1. MgCdSSe (R3m): r²SCAN ΔEf -1.17 eV atom⁻¹
2. distrontium iridium tetroxide (Sr2IrO4) (#139): r2SCAN+D3(BJ) ΔEf -2.22 eV atom⁻¹
3. calcium gallium germanide (CaGaGe) (#194): PBEsol ΔEf -0.56 eV atom⁻¹
4. rubidium hexafluoroplatinate(IV) (Rb2PtF6) (#164): SCAN ΔEf -2.42 eV atom⁻¹
5. Co-Ni compound Co7Ni5 (#25): SevenNet-l3i5 (machine-learned potential) ΔEf -0.04 eV atom⁻¹
6. Cu2HfSSe2 (#12): HSE06 ΔEf -0.96 eV atom⁻¹
7. cadmium pyroarsenate (Cd2As2O7) (#2): r2SCAN-L ΔEf -1.33 eV atom⁻¹
8. CdHg4S2Se3 (Imm2): r²SCAN ΔEf -0.32 eV atom⁻¹
9. LaSrO2Br (#107): PBEsol+D3 (remark: doubtful: it includes the strain energy of another functional's geometry) ΔEf -3.02 eV atom⁻¹
10. sodium magnesium scandium iodide (NaMgScI6) (#149): AM05 (remark: doubtful: it includes the strain energy of another functional's geometry) ΔEf -1.39 eV atom⁻¹
11. Hf2WRu3Si3 (Amm2): OFR2 (remark: doubtful: it includes the strain energy of another functional's geometry) ΔEf -0.69 eV atom⁻¹
12. TaNbPt2Se6Te2 (#156): MS-PBEl (remark: doubtful: it includes the strain energy of another functional's geometry) ΔEf -0.44 eV atom⁻¹
13. niobium manganese telluride (NbMn2Te6) (#12): HSE06 (remark: doubtful: it includes the strain energy of another functional's geometry) ΔEf -0.31 eV atom⁻¹
14. NaCaScF6 (P3): RPA@r2SCAN ΔEf -3.89 eV atom⁻¹
15. potassium manganese sulfide (KMn2S2) (#139): PBEsol ΔEf -0.77 eV atom⁻¹
16. Co-Rh-Al compound Co2Rh3Al3 (#123): r²SCAN ΔEf -0.66 eV atom⁻¹